DFT results

ωB97M-V//ωB97X-D3(BJ) predicts that gaseous SiF3(OH) (name: trifluoro(hydroxy)silane) (remark: the ion is at best metastable) has a Si 3s share of the extra electron's orbital in the relaxed anion of 33 %, a Si 3p share of the extra electron's orbital in the relaxed anion of 29 %, a F 2p share of the extra electron's orbital in the relaxed anion of 18 %, a share of the extra electron's orbital in the relaxed anion that lies outside the free atoms' occupied shells of 12 % and a root-mean-square radius of the extra electron's orbital in the relaxed anion of 1.8 Å.